Simulation summary

formula & space group & theory & remark & E_form [eV atom⁻¹] \\
\hline
ordered Mo₀.₅W₀.₅N & P6̄m2 & vdW-DF3-opt1 & doubtful: it includes the strain energy of another functional's geometry & -0.2 \\
Hf₂Pt₃ & I4/mmm & AM05 & - & -1.1 \\